diamond cubic silicon, substitutional Te atom paired with the vacancy (Te_{Si}–V_{Si}), charge -1, spin 1/2, about Cs symmetry, nucleus: Si with 4 Si at 2.36 to 2.41 Å, 2.41 Å from the atom with the most spin, mean of 2 alike by DD-PBE0 on HSE06 geometries => Voronoi atomic spin population ρ 0.053 electrons